Simulation summary

Within GGA-PBEsol, substitutional magnesium on the indium site (MgIn) (site 2 of 2) in Al3As4In2P [R3m, No. 160] (1 in 8) (remark: doubtful: the moment doesn't fit the electron count, so bands are partly filled on this k-mesh) is found to have a total magnetic moment per cell of 0.548 μ_B and a maximum atom-resolved spin moment of 0.053 μ_B.
Substitutional silicon on the bismuth site (SiBi) (next to 3 Bi) in Bi3STe2 [P-3m1, No. 164] (1 in 18) was studied in HSE06+D3(BJ) (remark: doubtful), where its total magnetic moment per cell equals 0.500 μ_B and its maximum atom-resolved spin moment equals 0.085 μ_B.
Within rev-vdW-DF2+U, substitutional nickel on the nitrogen site (NiN) in silver tetracyanoborate (AgBC4N4) [P-43m, No. 215] (1 in 16) is found to have a total magnetic moment per cell of 1 μ_B and a maximum atom-resolved spin moment of 0.651 μ_B.
Within GGA-PBEsol, a neutral missing bromine atom (VBr) (site 1 of 3) in AgBr3Pb [Pm, No. 6] (35-atom cell) is found to have a total magnetic moment per cell of 1 μ_B and a maximum atom-resolved spin moment of 0.179 μ_B.
Within optB88-vdW, substitutional platinum on the gallium site (PtGa) in wolframite-type gallium tantalate (25% Pt) is found to have a total magnetic moment per cell of 0.969 μ_B and a maximum atom-resolved spin moment of 0.510 μ_B.
Within r2SCAN+D3(BJ)-ATM, substitutional iridium on the gallium site (IrGa) in 2H beta-gallium selenide (1 in 16) (remark: doubtful) is found to have a total magnetic moment per cell of 0.207 μ_B and a maximum atom-resolved spin moment of 0.125 μ_B.
Within r2SCAN+D3(BJ), substitutional nitrogen on the sulfur site (NS) in 2H-tin disulfide [P-3m1, No. 164] (1 in 18) is found to have a total magnetic moment per cell of 0.999 μ_B.
Within r²SCAN, a neutral missing indium atom (VIn) in Al3InP4 [P-4m2, No. 115] (64-atom cell) is found to have a total magnetic moment per cell of 1 μ_B and a maximum atom-resolved spin moment of 0.133 μ_B.